formula & space group & theory & remark & ΔH$_f$ [eV/atom] \\
\hline
ZnPd$_5$P & P4/mmm & PET-OMat-S (machine-learned potential) & - & -0.50 \\
BePb$_2$S$_3$ & Immm & HSE & doubtful: it includes the strain energy of another functional's geometry & -0.41 \\
Zn$_4$MgS$_3$Se$_2$ & R3m & PBEsol+D3(BJ) & - & -0.87 \\
Cd$_5$S$_2$SeTe$_2$ & C2/m & HSE & doubtful: it includes the strain energy of another functional's geometry & -0.51 \\
Li2GeSe3 & Imm2 & rev-vdW-DF2 & - & -0.77 \\
K2HfCl4Br2 & I4/m & r²SCAN & - & -2.16 \\
Co$_3$IrZr$_2$ & R-3m & r²SCAN & - & -0.36 \\
AgNiTe & F-43m & HSE & doubtful: it includes the strain energy of another functional's geometry & -0.08 \\
SnBaSb$_2$O$_8$ & P-3m1 & PBEsol+D3(BJ) & - & -1.58 \\
Zr$_3$GaSc$_2$N$_6$ & C2/m & GGA-PBEsol & - & -1.64 \\
GaCu$_2$ScO$_4$ & P-3m1 & r²SCAN & - & -2.05 \\
Sr$_6$SeTe$_5$ & C2/m & r²SCAN & - & -2.09 \\
NaTlS & P4/nmm & r²SCAN & - & -0.80 \\
Li3MoO3F3 & R3 & revTPSS & doubtful: it includes the strain energy of another functional's geometry & -2.48 \\
KBrF6 & R-3m & LDA & - & -2.00 \\
SnZn$_2$Pt$_2$ & P-3m1 & r²SCAN & - & -0.42 \\
Hg2As3P & Pc & GGA-PBEsol & - & 0.07 \\
AlCu$_2$Mg$_2$ & Immm & GGA-PBEsol & - & -0.15 \\
ScCl$_2$Br & C2/m & r²SCAN & doubtful: it includes the strain energy of another functional's geometry & -2.34 \\
HgMgSi$_2$As$_4$ & I-4 & WC & - & -0.18 \\
Zn$_2$Cd$_2$STe$_3$ & P3m1 & SCAN & - & -0.47 \\
MoNb$_2$HfO$_6$ & R3 & r2SCAN+D3(BJ) & doubtful: it includes the strain energy of another functional's geometry & -2.43 \\
NiFe$_4$Cr & F-43m & r2SCAN+rVV10 & - & 0.38 \\
Ta3Ru & P4/mmm & OFR2 & doubtful: it includes the strain energy of another functional's geometry & -0.27 \\
HfLa$_2$N & Immm & GGA-PBEsol & - & -0.73 \\
AlInPt$_2$Zn$_4$ & P-6m2 & HSE & - & -0.50 \\
NiCuYGe$_2$ & I-4m2 & LDA & doubtful: it includes the strain energy of another functional's geometry & -0.66 \\
Al$_2$InScN$_4$ & Cm & RPA@r2SCAN & - & -1.06 \\
Au$_3$La$_3$SbP$_2$H$_3$ & R3 & GGA-PBEsol & - & -0.84 \\
GaNi$_3$Si$_2$ & P6/mmm & MACE-MPA-0 (machine-learned potential) & - & -0.46 \\
AlTiRu & I4mm & SevenNet-l3i5 (machine-learned potential) & - & -0.66 \\
Pb$_3$Cu$_2$GeAs$_6$ & P1 & GGA-PBEsol & - & 0.11 \\